According to HSE06 with spin-orbit coupling, NaLiGeF6 (P312, no. 149) has a ΔEg (smallest vertical gap minus band gap, HSE06 with SOC) of 0.15 eV and a HSE06 band gap reduction due to spin-orbit coupling of 0.00 eV.
At the r²SCAN+rVV10 level, NaCl-type barium sulfide shows a bulk modulus B of 47 GPa. As measured, BaS (Fm-3m) has a bulk modulus of 55.1 GPa (diamond-anvil powder XRD).
At the TASK level, CuAlSiSe4 (I-4, no. 82) shows a calculated offset of the lowest direct gap above the band gap from the TASK meta-GGA of 0.16 eV.
According to r²SCAN+rVV10, TeI3Cl (010) (Pmn21, no. 31) has an E_vac − E_VBM of 6.64 eV.
At the r²SCAN0 level, Cs2LiGa3F12 (R-3m, no. 166) shows a static εr of 9.0.
At the r²SCAN+rVV10 level, La10Sn4O3 (I4/mmm, no. 139) shows a photon-energy span of the hyperbolic band of 0.00 eV, a C* value in CIELAB colour space of 6, a L* of 73.7, a redness (a*) of 2, a color coordinate b* of 5 and a lowest of the three principal plasma energies of 1.91 eV.
According to r2SCAN meta-GGA, Cu2MgSiSeS3 (Pmn21, no. 31) has a V/N of 19.4 Å^3/atom.
At the time-dependent r²SCAN level, CuCoS4 (P21/c, no. 14) shows a main peak position of the TDDFT energy-loss function of 23.0 eV.
At the r²SCAN+U level, La2NiTiO6 (P21/m) shows a formation energy per atom of -3.23 eV per atom.
At the r2SCAN meta-GGA level, Tl2S3 (thallium(III) sulfide) (Cmc21, no. 36) shows a V/N of 27.1 Å^3/atom.
At the HSE06 hybrid DFT level, SrSn3Te4 (R-3m, no. 166) shows a calculated minimum direct band gap of 0.77 eV.
According to harmonic phonons (r²SCAN, with PBEsol+U's Born charges), Sn2MoO6 (P42/mnm) has a r2SCAN-calculated lowest optical vibrational frequency at Γ (minus sign for imaginary modes) of -82 cm^-1, a largest vibrational wavenumber at the Brillouin-zone centre (r2SCAN, LO shift omitted) of 744 cm^-1, a min. cell-doubling phonon freq. (r2SCAN, imaginary as negative) of -94 cm^-1, a max. imag. phonon freq. (r2SCAN, listed as negative, 0 if none) of -94 cm^-1 and a highest r2SCAN phonon frequency of 748 cm^-1.
According to r2SCAN meta-GGA, the (20-1) surface of Tl2PbZrSe4 (C2/c) has a surface energy of 0.25 J/m^2.
At the r²SCAN, with independent particles level, CrP (chromium phosphide) (Pnma, no. 62) shows a thin-film extinction coefficient (k) at λ = 193 nm of 2.42 and a film RI at 193 nm of 1.82.
According to r2SCAN meta-GGA, HfTa2N (P4/nmm, no. 129) has a V/N of 15.1 Å^3/atom.
At the r2SCAN meta-GGA level, Ag2HfTe3 (C2/m, no. 12) shows a formation energy per atom of -0.53 eV per atom.